Simulation summary

InGaZnO4 (amorphous), Zn atom (bonded to 5 O at 1.99 to 2.21 Å), sample 5, generated by quenching, no defect introduced | LAK on r2SCAN geometries (remark: such values missed their lab check; a learned potential made the glass) | C_Q (e²qQ/h) of ⁶⁷Zn: 19.8 MHz